Relaxed structures from a DFT study of these cases:
- an O vacancy with 2 N in place of 2 O beside it near the interface of amorphous HfO2 on amorphous SiO2
- an O vacancy near the interface of amorphous HfO2 on amorphous SiO2

They can include metastable forms and reference structures, such as a clean host or a free molecule. Learned potentials proposed many of the starting structures, and made any amorphous part.

A periodic cell (Hf40N2O147Si35, charge +2, net moment 2 μB), relaxed in r2SCAN:
224
Lattice="11 0 0 0 11 0 0 0 24.3671" pbc="T T T"
Hf 8.008 7.523 0.095
Si 8.023 2.452 0.25
O 7.149 3.828 0.195
Hf 3.435 10.709 0.238
O 1.342 3.214 0.511
O 6.992 1.363 0.935
Hf 4.406 7.497 0.921
O 1.097 8.603 0.929
O 9.36 2.821 1.137
O 6.234 8.217 1.093
Hf 10.854 4.396 1.227
O 1.722 0.278 1.336
O 9.075 8.92 1.253
Hf 7.252 10.194 1.373
Hf 10.818 10.534 1.523
O 3.707 9.325 1.828
O 4.093 0.898 1.87
O 8.531 6.396 1.871
O 8.951 0.255 1.971
Hf 2.399 2.124 2.017
O 0.68 5.896 2.255
O 4.143 3.39 2.541
O 3.43 6.728 2.51
Hf 5.679 1.98 2.736
O 0.071 1.314 2.927
O 5.922 10.839 2.939
O 7.364 3.078 3.022
Hf 1.488 7.711 3.034
O 0.004 9.181 3.049
Hf 9.15 1.916 3.144
O 7.483 9.054 3.141
O 1.374 3.475 3.236
O 9.767 4.212 3.184
Hf 9.204 8.115 3.171
Hf 7.847 5.069 3.279
Hf 3.777 10.469 3.469
Hf 3.957 5.117 3.707
O 5.924 5.501 3.691
O 2.572 1.061 3.882
Hf 0.335 5.041 4.306
O 10.826 7.11 4.306
O 2.666 8.799 4.342
O 8.106 0.587 4.373
O 8.237 6.647 4.538
O 5.282 1.68 4.642
O 2.144 5.951 4.636
Hf 1.032 1.94 4.837
Hf 6.764 9.941 4.785
O 4.751 10.051 5.137
O 9.893 2.314 5.158
O 9.024 9.062 5.212
O 3.743 3.811 5.309
O 0.161 0.149 5.485
O 6.12 8.059 5.462
O 7.562 4.378 5.561
O 4.433 6.185 5.628
O 1.129 3.792 5.762
O 10.088 5.314 5.95
Hf 6.489 6.145 5.862
Hf 4.068 8.287 6.018
Hf 9.12 0.369 6.081
Hf 9.621 7.331 6.102
Hf 4.319 2.115 6.301
O 2.285 1.516 6.541
Hf 9.089 3.615 6.577
Hf 2.613 5.032 6.559
O 7.266 10.601 6.697
Hf 0.862 10.013 6.896
O 0.344 8.001 7.063
O 2.79 9.619 7.096
O 8.338 1.825 7.281
O 8.019 6.836 7.303
O 3.032 6.877 7.447
O 4.792 0.443 7.465
O 5.778 2.755 7.62
O 9.876 10.212 7.619
O 3.274 3.541 7.911
O 4.996 8.585 7.851
O 0.987 5.381 8.014
O 10.892 2.893 8.11
O 5.755 5.656 8.127
Hf 6.668 0.851 8.183
Hf 1.722 2.095 8.432
O 8.875 4.466 8.394
O 1.027 0.153 8.548
Hf 1.448 7.265 8.681
Hf 3.869 10.233 8.814
Hf 7.67 5.91 9.119
Hf 5.005 3.81 9.236
Hf 4.574 7.174 9.2
Hf 10.684 4.488 9.39
O 3.263 1.218 9.478
O 2.948 8.413 9.458
O 5.903 10.306 9.586
Hf 10.202 10.546 9.584
O 8.244 0.57 9.717
O 0.283 8.687 9.689
O 3.595 5.519 9.795
O 5.845 1.972 10.11
O 6.862 4.295 10.129
O 9.378 6.229 10.195
O 1.265 3.359 10.314
O 0.899 6.097 10.438
O 6.463 7.179 10.366
O 9.121 9.192 10.694
Hf 7.697 2.563 10.924
O 9.611 3.264 10.906
O 10.915 0.684 10.984
Hf 7.314 10.019 11.005
O 3.921 3.468 11.051
O 3.583 10.383 11.112
Hf 10.484 7.621 11.172
O 4.342 7.699 11.325
Hf 4.016 1.484 11.387
Hf 2.427 4.874 11.359
Hf 0.197 2.363 11.893
Si 5.994 7.532 11.955
Si 4.049 9.167 12.023
O 7.597 0.592 12.155
O 5.704 9.309 12.231
O 2.281 1.746 12.433
O 1.109 7.77 12.408
N 7.557 8.162 12.493
O 7.144 2.89 12.774
O 0.745 4.233 12.858
O 5.172 1.121 12.992
O 3.133 5.695 12.97
O 5.634 6.48 13.124
Si 6.724 1.407 13.31
N 9.918 7.803 13.467
O 3.449 8.944 13.464
O 0.22 1.773 13.803
Si 0.585 7.553 13.919
Si 1.778 1.384 13.982
Si 4.371 5.866 13.967
Si 8.312 8.005 14.039
O 9.43 4.517 14.182
Si 0.073 4.574 14.331
O 1.899 10.828 14.27
O 4.82 4.412 14.502
O 0.518 6.11 14.59
O 7.32 0.957 14.722
Si 2.576 9.46 14.719
O 7.932 6.64 14.81
O 8.131 9.39 14.814
O 2.757 2.168 14.978
O 1.33 8.472 14.995
Si 8.393 5.131 15.289
O 4.02 6.777 15.281
O 0.488 3.818 15.69
O 7.114 4.204 15.668
Si 7.856 10.754 15.665
Si 5.512 4.077 15.93
O 3.54 9.589 15.986
O 9.204 0.175 16.423
O 4.945 2.623 16.389
Si 3.372 2.211 16.484
O 9.296 5.301 16.604
O 6.663 10.421 16.667
Si 4.311 6.603 16.883
O 0.368 1.549 17.008
O 4.964 5.123 17.041
Si 0.829 3.123 17.113
O 3.128 0.819 17.234
O 2.437 3.263 17.289
O 5.428 7.631 17.43
Si 3.39 10.262 17.459
Si 10.081 0.781 17.638
O 3.025 6.888 17.823
Si 8.962 5.722 18.122
O 7.635 6.586 18.087
Si 6.289 10.287 18.218
O 2.275 9.414 18.262
O 4.71 10.144 18.338
O 9.249 1.898 18.473
O 0.13 3.695 18.47
O 10.191 6.586 18.653
Si 6.478 7.498 18.663
O 10.457 10.602 18.681
O 7.008 9.008 18.907
O 6.745 0.577 19.036
O 8.682 4.415 19.017
Si 2.604 7.981 18.974
Si 9.757 3.236 19.231
O 1.338 7.447 19.762
O 5.909 6.879 20.044
Si 10.787 7.191 20.009
O 3.73 8.241 20.11
Si 10.091 10.19 20.213
O 10.04 8.586 20.352
Si 7.285 0.594 20.549
O 8.704 10.851 20.671
O 9.829 2.989 20.844
O 7.35 2.16 20.894
Si 4.764 7.445 21.057
O 10.622 6.111 21.215
O 0.196 10.779 21.236
O 6.292 10.838 21.57
Si 8.47 2.938 21.742
O 3.962 6.224 21.744
O 7.911 4.407 22.119
O 5.457 8.436 22.154
O 1.124 1.747 22.635
Si 0.549 0.218 22.733
O 2.681 4.032 22.714
O 5.302 4.199 22.715
Si 10.698 6.485 22.79
Si 6.157 9.774 22.764
Si 3.944 5.077 22.892
O 1.054 7.419 22.896
O 8.605 2.103 23.142
Si 6.752 4.69 23.224
O 9.441 7.372 23.174
O 1.802 10.152 23.17
Si 2.114 2.722 23.461
O 7.51 9.441 23.621
O 6.738 6.222 23.655
O 10.728 5.233 23.838
Si 1.7 8.557 23.794
O 3.318 8.498 23.897
O 10.521 10.956 23.921
O 5.3 10.475 23.968
O 3.234 1.782 24.143
O 3.939 5.796 24.334

A periodic cell (Hf40N2O147Si35), relaxed in r2SCAN:
224
Lattice="11 0 0 0 11 0 0 0 24.3671" pbc="T T T"
Hf 8.022 7.534 0.071
Si 8.009 2.45 0.243
O 7.169 3.847 0.153
Hf 3.446 10.729 0.251
O 1.356 3.192 0.504
O 6.959 1.379 0.918
O 1.087 8.641 0.928
Hf 4.396 7.514 0.956
O 9.356 2.829 1.113
O 6.237 8.202 1.068
O 9.065 8.937 1.24
O 1.713 0.281 1.324
Hf 10.871 4.37 1.264
Hf 7.237 10.216 1.363
Hf 10.804 10.534 1.504
O 8.503 6.413 1.836
O 3.749 9.356 1.836
O 8.939 0.279 1.922
O 4.048 0.927 1.889
Hf 2.339 2.124 2.062
O 0.592 5.944 2.261
O 3.362 6.749 2.502
O 4.076 3.412 2.555
Hf 5.632 2.007 2.744
O 0.067 1.328 2.901
O 5.906 10.885 2.927
O 7.34 3.08 2.963
O 10.966 9.2 3.044
Hf 9.137 1.923 3.133
Hf 1.452 7.723 3.077
O 7.473 9.098 3.124
O 1.302 3.529 3.197
O 9.72 4.225 3.171
Hf 7.801 5.067 3.222
Hf 9.173 8.127 3.168
Hf 3.722 10.487 3.495
O 5.862 5.536 3.614
Hf 3.875 5.141 3.734
O 2.535 1.105 3.922
O 8.112 0.597 4.34
Hf 0.266 5.09 4.31
O 2.619 8.849 4.311
O 10.778 7.164 4.358
O 8.187 6.679 4.463
O 5.242 1.754 4.645
O 2.076 6.011 4.606
Hf 6.725 9.991 4.769
Hf 0.989 1.976 4.899
O 9.878 2.32 5.125
O 4.724 10.093 5.123
O 8.986 9.08 5.237
O 3.619 3.873 5.316
O 7.517 4.396 5.434
O 6.073 8.115 5.399
O 0.161 0.155 5.522
O 4.405 6.213 5.642
O 1.045 3.859 5.738
Hf 6.453 6.208 5.694
O 9.999 5.356 5.928
Hf 9.112 0.362 6.078
Hf 4.023 8.32 6.087
Hf 9.567 7.357 6.152
Hf 4.236 2.197 6.296
Hf 9.013 3.641 6.525
O 2.213 1.633 6.584
Hf 2.485 5.117 6.641
O 7.228 10.632 6.659
Hf 0.868 9.997 6.936
O 2.808 9.777 6.962
O 8.268 1.854 7.157
O 7.846 6.785 7.202
O 0.199 8.054 7.203
O 2.796 7.007 7.346
O 4.726 0.539 7.407
O 5.724 2.827 7.581
O 9.851 10.327 7.69
O 4.91 8.556 7.887
O 3.183 3.63 7.96
O 0.85 5.405 7.99
Hf 6.626 0.95 8.101
O 10.817 2.878 8.065
O 8.701 4.408 8.331
O 5.421 5.64 8.387
Hf 1.645 2.16 8.521
O 1.092 0.119 8.587
Hf 3.827 10.345 8.802
Hf 1.341 7.229 8.905
Hf 7.483 5.899 9.07
Hf 4.935 3.782 9.258
O 2.767 8.659 9.318
O 5.924 10.367 9.347
Hf 10.505 4.49 9.364
Hf 4.393 7.262 9.357
O 3.218 1.292 9.528
Hf 10.288 10.455 9.643
O 8.159 0.807 9.674
O 2.913 5.976 9.813
O 9.131 6.297 10.024
O 0.185 8.643 9.977
O 5.776 1.992 10.131
O 6.8 4.283 10.145
O 1.167 3.425 10.332
O 0.44 6.008 10.426
O 6.366 7.136 10.377
O 8.904 9.279 10.58
Hf 7.262 10.282 10.796
O 9.567 3.331 10.948
O 10.837 0.765 10.953
Hf 7.67 2.622 10.952
O 3.818 3.652 10.968
O 4.001 10.524 11.115
O 4.092 7.85 11.269
Hf 4.005 1.658 11.434
Hf 10.12 7.532 11.417
Hf 2.091 5.206 11.535
Hf 0.174 2.405 11.917
Si 6.56 7.434 12.004
Si 4.367 9.222 11.995
O 7.545 0.691 12.145
O 6.058 9.099 12.085
O 2.24 1.688 12.441
O 1.167 7 12.369
N 8.151 7.464 12.412
O 7.192 2.966 12.84
O 5.163 1.297 13.049
O 0.73 4.206 12.97
O 3.264 5.645 13.013
O 5.701 6.597 13.068
Si 6.733 1.488 13.353
N 10.281 8.074 13.539
O 3.888 9.279 13.497
O 0.196 1.693 13.8
Si 4.516 5.913 13.935
Si 0.738 7.357 13.909
Si 1.741 1.27 13.979
Si 8.67 7.915 13.972
O 9.451 4.511 14.26
O 1.852 10.705 14.266
Si 0.082 4.548 14.46
O 4.981 4.462 14.474
O 8.117 9.354 14.57
Si 2.782 9.451 14.644
O 7.333 0.922 14.729
O 0.594 6.023 14.822
O 1.81 8.203 14.755
O 2.749 2.021 14.992
O 8.171 6.733 15.022
O 4.205 6.816 15.269
Si 8.471 5.181 15.383
Si 7.915 10.629 15.535
O 0.449 3.645 15.74
O 7.171 4.271 15.772
Si 5.568 4.098 15.929
O 3.612 9.64 16
O 9.258 0.061 16.346
O 4.983 2.627 16.319
Si 3.427 2.173 16.459
O 6.78 10.259 16.613
O 9.383 5.171 16.716
Si 4.374 6.599 16.869
O 0.444 1.398 17.054
Si 0.872 2.986 17.142
O 4.931 5.084 17.053
O 3.279 0.834 17.329
O 2.474 3.209 17.266
O 5.511 7.564 17.479
Si 3.483 10.262 17.476
Si 10.097 0.656 17.589
O 3.072 6.926 17.784
Si 9.016 5.61 18.206
O 7.655 6.419 18.201
Si 6.398 10.172 18.158
O 2.341 9.444 18.284
O 4.818 10.052 18.322
O 9.284 1.796 18.427
O 0.206 3.539 18.528
O 10.21 6.528 18.727
Si 6.544 7.416 18.711
O 10.419 10.482 18.667
O 7.117 8.918 18.909
O 6.844 0.477 18.974
Si 2.647 7.989 18.953
O 8.769 4.302 19.111
Si 9.814 3.09 19.246
O 1.377 7.439 19.732
Si 10.844 7.152 20.049
O 5.942 6.857 20.108
O 3.759 8.225 20.11
Si 10.108 10.136 20.223
O 10.096 8.538 20.425
Si 7.305 0.517 20.509
O 8.722 10.783 20.708
O 7.355 2.084 20.857
O 9.861 2.807 20.858
Si 4.771 7.435 21.077
O 0.225 10.782 21.205
O 10.709 6.074 21.26
O 6.278 10.786 21.518
Si 8.478 2.842 21.722
O 3.948 6.224 21.757
O 7.947 4.331 22.06
O 5.437 8.427 22.186
O 1.143 1.751 22.619
Si 0.571 0.22 22.709
O 2.711 4.037 22.742
O 5.335 4.208 22.673
Si 10.753 6.467 22.83
Si 6.152 9.77 22.756
Si 3.978 5.078 22.903
O 1.108 7.403 22.925
O 8.569 2.042 23.141
Si 6.802 4.684 23.159
O 9.506 7.372 23.201
O 1.823 10.156 23.154
Si 2.138 2.711 23.462
O 6.83 6.226 23.535
O 7.513 9.45 23.6
Si 1.712 8.575 23.808
O 10.768 5.213 23.869
O 3.327 8.509 23.922
O 10.536 10.952 23.888
O 5.31 10.493 23.956
O 3.267 1.759 24.094
O 4.019 5.8 24.343

A periodic cell (Hf40N2O147Si35, charge +4), relaxed in r2SCAN:
224
Lattice="11 0 0 0 11 0 0 0 24.3671" pbc="T T T"
Si 7.944 2.468 0.246
O 7.037 3.87 0.266
Hf 3.224 10.796 0.268
O 0.71 8.719 0.37
O 1.172 3.33 0.547
Hf 4.315 7.625 0.91
O 6.965 1.357 0.972
Hf 10.666 4.774 1.041
O 9.277 2.934 1.084
O 8.829 5.933 1.093
O 6.219 8.151 1.172
Hf 10.745 10.332 1.161
O 9.001 8.8 1.291
O 1.51 0.328 1.383
Hf 7.234 10.158 1.431
O 9.073 0.266 1.925
O 3.878 0.931 1.941
O 3.348 9.287 1.919
Hf 2.191 2.24 2.066
O 0.612 6.023 2.289
O 4.135 3.395 2.517
O 3.457 6.715 2.54
Hf 5.63 1.994 2.63
Hf 7.81 4.991 2.56
O 0.19 9.13 2.858
O 5.804 10.836 2.871
O 0.238 1.812 3.042
O 7.381 3.054 3
Hf 9.24 1.995 3.083
O 9.708 4.315 3.125
Hf 1.674 7.719 3.204
Hf 9.348 8.318 3.329
O 7.597 9.254 3.253
O 1.694 3.759 3.432
O 5.97 5.332 3.531
Hf 3.663 10.519 3.516
Hf 3.856 5.052 3.738
O 8.223 6.556 3.859
O 2.69 1.214 4.216
O 8.213 0.686 4.342
Hf 0.227 5.158 4.288
O 10.902 7.231 4.431
O 2.685 8.869 4.508
O 5.447 1.725 4.581
O 2.115 6.094 4.692
Hf 6.699 10.209 4.78
Hf 1.023 2.193 4.965
O 9.32 9.144 5.229
O 4.707 10.21 5.158
O 9.814 2.562 5.266
Hf 6.657 6.329 5.252
O 0.147 0.361 5.419
O 6.19 8.266 5.358
O 3.627 3.887 5.467
O 4.591 6.298 5.501
O 0.991 4.031 5.858
Hf 4.162 2.008 6.028
O 9.972 5.512 6.003
Hf 9.14 0.589 6.105
Hf 4.199 8.35 6.105
Hf 10.025 7.574 6.279
O 7.426 4.956 6.591
Hf 2.498 5.22 6.649
O 7.295 10.807 6.658
O 2.087 1.645 6.778
Hf 9.122 3.792 6.823
Hf 1.077 10.376 6.877
O 8.156 7.357 6.96
O 2.923 9.735 7.049
O 8.28 2.036 7.302
O 0.589 8.378 7.255
O 4.763 0.582 7.363
O 5.429 2.894 7.429
O 3.152 7.017 7.516
O 10.152 10.619 7.677
O 5.083 8.749 7.913
O 0.948 5.784 8.027
Hf 6.594 1.135 8.147
O 10.833 3.244 8.156
O 2.947 3.843 8.194
Hf 7.705 6.279 8.502
O 1.528 0.123 8.727
Hf 1.565 2.229 8.787
Hf 3.737 10.546 8.753
O 8.574 4.389 8.911
O 5.707 5.659 8.867
Hf 1.69 7.511 8.935
Hf 4.79 3.866 9.065
O 8.193 0.195 9.373
Hf 10.691 4.864 9.429
O 9.509 6.646 9.512
Hf 4.83 7.553 9.465
O 6.981 7.864 9.558
Hf 10.271 10.658 9.639
O 5.668 10.873 9.607
O 3.45 1.567 9.71
O 3.169 8.792 9.671
O 6.391 2.709 9.756
O 0.418 8.9 9.898
O 3.313 6.242 10.124
O 0.017 1.385 10.317
Hf 7.179 9.735 10.308
O 1.253 3.689 10.45
O 0.835 6.279 10.562
Hf 7.842 3.595 10.83
O 9.165 9.407 10.848
O 3.945 3.816 11.103
O 9.774 4.076 11.138
Hf 10.324 7.714 11.126
O 5.345 8.619 11.255
Hf 2.397 5.106 11.412
Hf 4.037 1.755 11.64
O 6.936 5.11 11.708
O 8.503 2.022 11.994
Hf 10.922 2.584 11.962
O 4.135 10.823 12.029
N 8.596 7.298 12.284
O 7.298 10.586 12.325
O 2.171 1.796 12.456
O 5.942 1.943 12.459
Si 4.518 9.337 12.476
N 7.507 7.677 12.716
Si 7.332 1.24 12.836
O 0.283 7.408 12.828
Si 6.57 6.112 12.913
O 4.973 6.373 13.001
O 3.235 8.614 13.123
O 0.6 4.065 13.23
O 2.485 5.975 13.484
Si 7.149 9.346 13.457
O 10.95 1.458 13.596
O 5.589 9.297 13.74
Si 1.502 1.054 13.804
O 1.54 10.446 13.761
Si 1.064 6.845 14.091
Si 3.997 5.875 14.219
O 7.685 1.101 14.392
O 9.207 4.178 14.406
O 7.14 5.793 14.359
Si 2.429 9.267 14.397
O 4.461 4.35 14.507
Si 10.823 4.335 14.652
O 8.127 9.577 14.68
O 2.377 1.586 15.034
O 0.224 5.863 15.015
O 1.558 8.059 15
Si 7.979 4.761 15.298
Si 8.066 0.002 15.534
O 4.026 6.718 15.575
O 3.38 9.818 15.553
O 6.859 3.654 15.664
Si 5.251 3.75 15.846
O 4.706 2.262 16.044
O 0.138 3.497 15.98
O 9.468 0.249 16.231
Si 3.188 1.862 16.415
O 8.556 5.581 16.539
O 6.891 10.921 16.604
O 4.835 4.727 17.061
Si 4.506 6.312 17.11
O 2.439 3.089 17.162
Si 3.445 10.051 17.157
O 0.568 1.285 17.271
Si 0.846 2.89 17.304
O 3.236 0.615 17.409
O 5.88 7.066 17.417
Si 10.162 0.601 17.65
O 4.897 9.627 17.677
O 2.389 9.161 17.971
Si 6.348 10.242 17.963
Si 8.888 5.64 18.123
O 3.399 6.725 18.187
O 10.302 6.363 18.378
O 9.312 1.676 18.519
O 7.247 8.991 18.459
O 10.297 10.303 18.57
O 0.259 3.442 18.704
O 8.753 4.159 18.714
Si 6.67 7.506 18.762
O 7.87 6.503 18.982
Si 2.668 7.939 18.999
O 6.306 0.33 19.134
Si 9.774 3.054 19.252
O 1.298 7.404 19.551
Si 10.761 7.078 19.759
O 5.828 7.355 20.115
Si 9.913 10.033 20.125
O 9.977 8.427 20.231
O 3.528 8.45 20.287
Si 7.082 0.455 20.537
O 8.463 10.613 20.546
O 7.266 2.037 20.769
O 9.683 2.94 20.87
O 10.592 6.038 21.003
O 10.986 10.829 21.073
Si 4.636 7.639 21.15
Si 8.288 2.857 21.693
O 3.942 6.283 21.705
O 6.153 10.901 21.74
O 7.724 4.319 22.088
O 1.086 7.603 22.416
O 5.293 8.507 22.371
Si 0.458 0.363 22.515
O 1.009 1.904 22.53
Si 10.759 6.612 22.505
O 2.576 4.139 22.767
O 5.166 4.23 22.804
Si 3.842 5.174 22.892
Si 6.015 9.85 22.93
O 1.772 10.357 22.932
O 9.465 7.457 22.95
O 8.388 2.067 23.121
Si 6.64 4.706 23.227
Si 1.609 8.72 23.423
Si 1.943 2.838 23.485
O 10.965 5.454 23.623
O 6.713 6.255 23.574
O 10.427 0.081 23.701
O 7.431 9.513 23.69
O 3.161 8.662 23.892
O 3.022 1.842 24.189
O 5.181 10.471 24.2
O 3.862 5.969 24.3
Hf 8.059 7.545 24.254

A periodic cell (Hf40N2O147Si35, charge +4, net moment 2 μB), relaxed in r2SCAN:
224
Lattice="11 0 0 0 11 0 0 0 24.3671" pbc="T T T"
Si 7.946 2.41 0.218
O 7.05 3.833 0.261
Hf 3.222 10.737 0.28
O 0.723 8.676 0.365
O 1.192 3.29 0.525
O 6.959 1.31 0.936
Hf 4.321 7.58 0.893
Hf 10.664 4.726 0.986
O 8.841 5.881 1.034
O 9.28 2.864 1.054
O 6.224 8.102 1.159
Hf 10.738 10.28 1.151
O 9.009 8.753 1.275
O 1.502 0.287 1.363
Hf 7.23 10.11 1.433
O 9.064 0.219 1.922
O 3.369 9.252 1.923
O 3.883 0.859 1.955
Hf 2.207 2.192 2.032
O 0.611 5.965 2.228
O 4.102 3.321 2.453
Hf 7.784 4.909 2.463
O 3.431 6.662 2.496
Hf 5.63 1.947 2.619
O 0.18 9.099 2.85
O 5.865 10.824 2.907
O 0.252 1.797 3.033
O 7.396 2.977 2.988
Hf 9.246 1.942 3.071
O 9.699 4.257 3.053
Hf 1.68 7.697 3.186
O 7.579 9.143 3.229
Hf 9.348 8.222 3.307
O 1.744 3.726 3.416
O 5.913 5.205 3.431
Hf 3.726 10.464 3.541
Hf 3.771 4.981 3.672
O 8.163 6.463 3.757
Hf 0.188 5.123 4.21
O 2.71 1.138 4.27
O 8.265 0.612 4.361
O 10.923 7.183 4.354
O 2.731 8.818 4.486
O 5.404 1.757 4.571
O 2.079 6.052 4.647
Hf 6.838 10.067 4.835
Hf 1.03 2.171 4.941
Hf 6.579 6.217 5.134
O 4.845 10.064 5.126
O 9.241 8.993 5.212
O 9.802 2.573 5.275
O 0.134 0.361 5.408
O 4.542 6.309 5.372
O 3.588 3.896 5.473
O 6.339 8.128 5.544
O 0.928 4.018 5.826
O 9.897 5.503 5.855
Hf 4.156 2.024 6.03
Hf 9.148 0.673 6.149
Hf 4.227 8.305 6.118
Hf 10.15 7.541 6.293
Hf 2.419 5.209 6.61
O 7.434 5.183 6.655
O 7.348 10.817 6.699
O 2.064 1.669 6.79
Hf 9.174 3.852 6.843
Hf 1.128 10.456 6.886
O 2.978 9.791 6.97
O 0.674 8.474 7.205
O 4.798 0.586 7.334
O 8.223 2.126 7.284
O 5.389 2.928 7.446
O 3.093 6.982 7.472
O 8.634 7.533 7.478
O 10.206 10.747 7.702
O 0.731 5.89 7.929
O 5.043 8.732 7.945
Hf 6.591 1.149 8.164
O 10.821 3.268 8.156
O 2.872 3.907 8.198
Hf 7.696 6.31 8.598
Hf 3.76 10.535 8.727
O 1.634 0.139 8.753
Hf 1.568 2.239 8.798
O 8.581 4.4 8.89
O 5.651 5.664 8.917
Hf 1.651 7.524 8.905
Hf 4.731 3.871 9.082
O 8.177 0.168 9.403
Hf 10.662 4.872 9.476
Hf 4.787 7.549 9.518
O 6.904 7.874 9.638
O 3.103 8.802 9.621
O 5.668 10.883 9.612
O 3.495 1.683 9.683
Hf 10.204 10.652 9.662
O 6.369 2.743 9.782
O 0.322 8.864 9.842
O 9.338 6.493 9.931
O 3.261 6.269 10.146
O 0.012 1.355 10.323
Hf 7.138 9.722 10.392
O 1.235 3.699 10.455
O 0.813 6.295 10.505
Hf 7.824 3.635 10.841
O 9.138 9.399 10.93
O 9.77 4.001 11.139
O 3.897 3.875 11.16
Hf 10.315 7.719 11.178
O 5.226 8.68 11.249
Hf 2.344 5.14 11.452
Hf 3.99 1.804 11.651
O 7.039 5.235 11.71
O 8.397 2.046 12.004
Hf 10.951 2.568 11.962
O 4.016 10.864 11.984
O 7.23 10.615 12.385
O 2.106 1.806 12.455
O 5.842 1.949 12.521
Si 4.413 9.395 12.465
N 8.708 7.544 12.708
N 7.448 7.845 12.728
O 0.425 7.361 12.782
Si 7.252 1.269 12.872
Si 6.623 6.23 12.907
O 5.026 6.464 13.001
O 3.142 8.659 13.118
O 0.628 4.112 13.183
O 2.545 5.983 13.517
Si 7.031 9.382 13.528
O 10.928 1.527 13.649
O 5.462 9.385 13.743
Si 1.472 1.082 13.837
O 1.455 10.474 13.81
Si 1.121 6.843 14.106
Si 4.067 5.919 14.214
O 7.181 5.839 14.34
O 7.635 1.161 14.424
O 9.234 4.21 14.372
Si 2.368 9.297 14.417
O 4.539 4.397 14.487
Si 10.85 4.348 14.621
O 7.986 9.629 14.765
O 2.415 1.607 15.019
O 0.26 5.864 15.012
O 1.537 8.07 15.035
Si 8.015 4.805 15.273
Si 8.018 0.072 15.573
O 4.077 6.761 15.571
O 3.334 9.855 15.553
O 6.9 3.702 15.669
Si 5.292 3.787 15.838
O 0.165 3.489 15.937
O 4.735 2.302 16.026
O 9.46 0.274 16.208
Si 3.223 1.892 16.404
O 8.605 5.616 16.513
O 6.895 0.058 16.701
O 2.451 3.107 17.145
O 4.846 4.751 17.052
Si 4.535 6.34 17.106
O 0.577 1.288 17.248
Si 3.449 10.081 17.153
Si 0.859 2.895 17.275
O 3.278 0.65 17.405
O 5.918 7.072 17.42
Si 10.16 0.619 17.625
O 4.911 9.627 17.618
O 2.405 9.207 17.998
Si 6.33 10.272 17.989
Si 8.931 5.672 18.095
O 3.419 6.762 18.169
O 10.355 6.38 18.342
O 9.312 1.703 18.485
O 7.251 9.024 18.452
O 10.285 10.323 18.553
O 0.268 3.454 18.67
O 8.773 4.195 18.695
Si 6.707 7.527 18.757
O 7.934 6.554 18.96
Si 2.692 7.965 19
O 6.213 0.295 19.211
Si 9.782 3.074 19.223
O 1.321 7.433 19.557
Si 10.784 7.093 19.732
O 5.869 7.349 20.11
Si 9.904 10.038 20.106
O 9.982 8.432 20.203
O 3.565 8.446 20.288
O 8.45 10.614 20.531
Si 7.065 0.453 20.564
O 7.269 2.04 20.745
O 9.693 2.942 20.841
O 10.601 6.033 20.957
Si 4.668 7.619 21.142
O 10.98 10.818 21.06
Si 8.303 2.848 21.668
O 3.978 6.255 21.685
O 6.173 10.927 21.806
O 7.751 4.308 22.087
O 1.095 7.561 22.404
O 5.316 8.493 22.364
Si 0.464 0.327 22.507
O 1.031 1.862 22.521
Si 10.765 6.574 22.47
O 2.606 4.09 22.743
O 5.19 4.19 22.782
Si 3.865 5.136 22.866
O 9.474 7.421 22.924
Si 6.027 9.829 22.95
O 1.774 10.312 22.919
O 8.392 2.038 23.087
Si 6.655 4.677 23.219
Si 1.613 8.678 23.411
Si 1.97 2.794 23.47
O 10.968 5.394 23.562
O 6.709 6.224 23.572
O 10.431 0.042 23.691
O 7.446 9.483 23.693
O 3.166 8.621 23.884
O 3.039 1.796 24.195
Hf 8.072 7.511 24.232
O 5.189 10.412 24.235
O 3.876 5.927 24.274
